{"compound": "BaLaPd4Sn2", "space_group": "P-6m2", "system": "(10-11) surface, ending in Pd over Pd and, on the other side, ending in Sn over Pd", "method": "r²SCAN", "mean specific surface energy [J/m^2]": 0.99, "directionally averaged mean tensile surface stress f [N/m]": 0.7}
{"compound": "(111)-oriented Fe₄NdSb₁₂ surface", "space_group": "#204", "system": "outermost layer NdSb₃ (out of NdSb₆), subsurface 3 Sb and, on the other side, outermost layer 3 Sb (out of NdSb₆), subsurface 3 Sb, 4 Fe, 3 Sb, NdSb₆ and 3 Sb", "method": "r²SCAN", "mean specific surface energy [J/m^2]": 0.84, "directionally averaged mean tensile surface stress f [N/m]": 0.2}